Relaxed structures from a DFT study of the etch step (*N)2SiF2 + HF(g) → (*N)SiF3 + *NH (HF breaking the Si-N back bond; once the site has reacted with 1 HF; the site also has a dative bond to *NH2) on β-Si3N4(0001) with 6.0 OH and 6.0 NH per nm²

They can include metastable forms, forms that only their symmetry keeps from distorting, and reference structures, such as a clean host or a free molecule. Many lattices were held, and may come from another functional. Learned potentials proposed many of the starting structures, and made any amorphous part.

A slab (3 F, 37 H, 60 N, 8 O and 45 Si atoms), relaxed in r2SCAN+rVV10 with the first 60 atoms held:
153
Lattice="13.1581 0 0 -6.5791 11.3953 0 0 0 25" pbc="T T F"
H 10.907 0.976 6
H 6.859 1.361 6
H 1.971 1.461 6
H 4.328 4.775 6
H 0.28 5.159 6
H 8.55 5.26 6
H -2.251 8.573 6
H 6.859 8.958 6
H 1.971 9.058 6
H 4.546 1.866 6.36
H -0.657 2.727 6.36
H 9.269 3.005 6.359
H -2.033 5.664 6.36
H 5.922 6.525 6.36
H 2.689 6.803 6.359
H 4.546 9.463 6.36
H -0.657 10.323 6.36
H -3.89 10.602 6.359
N 8.772 0 7.197
Si 10.487 0.212 7.197
Si 7.731 1.379 7.197
Si 1.52 2.207 7.197
N -0.203 2.392 7.197
N 4.609 2.426 7.197
N 8.752 2.779 7.197
N 2.193 3.798 7.197
Si 3.908 4.011 7.197
Si 1.152 5.177 7.197
Si 8.099 6.006 7.197
N -1.97 6.225 7.197
N 6.376 6.191 7.197
N 2.173 6.577 7.197
N -4.386 7.597 7.197
Si -2.672 7.809 7.197
Si 7.731 8.975 7.197
Si 1.52 9.804 7.197
N -0.203 9.989 7.197
N 4.609 10.023 7.197
N -4.406 10.375 7.197
N 4.386 0 8.649
N 10.985 1.02 8.649
N 1.97 1.372 8.649
N 6.783 1.406 8.649
Si 5.059 1.591 8.649
Si -1.152 2.42 8.649
Si 9.251 3.586 8.649
N -2.193 3.799 8.649
N 4.406 4.818 8.649
N 0.203 5.205 8.649
N 8.549 5.171 8.649
Si -1.52 5.389 8.649
Si 5.427 6.218 8.649
Si 2.672 7.384 8.649
N 4.386 7.597 8.649
N -2.173 8.617 8.649
N 1.97 8.969 8.649
N 6.782 9.003 8.649
Si 5.059 9.188 8.649
Si -1.152 10.017 8.649
Si -3.908 11.183 8.649
Si 10.492 0.188 10.089
Si 7.748 1.375 10.088
Si 1.514 2.192 10.14
N -0.217 2.405 10.086
N 4.622 2.417 10.095
N 8.768 2.781 10.093
N 2.194 3.787 10.125
Si 3.91 4 10.095
Si 1.165 5.176 10.095
Si 8.082 6.013 10.094
N -1.952 6.215 10.099
N 6.357 6.195 10.097
N 2.178 6.585 10.098
N -4.379 7.595 10.109
Si -2.662 7.802 10.1
Si 7.745 8.987 10.099
Si 1.497 9.796 10.101
N -0.225 9.999 10.102
N 4.625 10.007 10.102
N -4.397 10.398 10.11
N 2.2 11.382 10.114
N 10.986 1.006 11.546
N 6.817 1.397 11.534
Si -1.209 2.428 11.478
N 4.383 4.826 11.532
N 8.507 5.167 11.541
N -2.162 8.599 11.549
N 6.799 8.972 11.541
N 1.898 1.376 11.621
Si 5.102 1.604 11.554
Si 9.226 3.606 11.552
N 10.949 3.813 11.638
N 0.225 5.173 11.553
Si -1.495 5.397 11.559
Si 5.409 6.212 11.557
Si 2.662 7.392 11.565
N 1.929 8.957 11.551
Si 5.091 9.178 11.564
Si -1.177 10.021 11.568
Si -3.932 11.212 11.595
N 4.38 0.025 11.666
N 4.379 7.6 11.662
N -0.213 2.434 12.941
N 4.735 2.546 12.941
N 4.586 10.058 12.94
Si 10.454 0.195 12.989
Si 7.735 1.344 13.003
N 8.763 2.718 12.953
Si 3.909 4.036 13.003
Si 1.179 5.116 13.015
Si 8.109 6.005 13.009
N -2.004 6.244 12.965
N 6.405 6.209 12.966
N 2.178 6.503 12.966
Si -2.693 7.827 13.016
Si 7.724 8.928 13.015
Si 1.528 9.795 13.017
N -0.173 10.019 12.97
N -4.457 10.308 12.952
N 8.776 7.57 13.114
N 2.188 11.377 13.127
Si 1.632 2.119 13.247
N 2.212 3.747 13.185
H -0.709 1.755 13.547
H -0.402 3.292 13.484
H 4.354 1.916 13.642
H 9.506 2.683 13.648
H -2.483 5.626 13.621
H 2.944 6.435 13.639
H 6.091 6.907 13.641
H -0.483 10.718 13.647
H 4.36 9.447 13.72
H -3.866 10.451 13.765
F 2.826 1.2 13.94
H -0.569 5.698 14.2
O 10.987 1.102 14.263
O 6.794 1.312 14.337
H 6.132 2.019 14.319
H 8.404 4.23 14.262
O 4.325 4.922 14.315
O 0.15 5.045 14.286
H 5.249 5.218 14.259
O 8.633 5.171 14.314
H 1.841 8.033 14.288
O -2.234 8.662 14.336
O 6.761 8.83 14.33
H -1.321 8.984 14.264
O 2.041 8.981 14.334
F 0.957 1.931 14.849
H 6.551 9.664 14.775
H 11.378 0.621 15.011
H 0.39 0.671 15.422
F 6.426 11.306 15.675
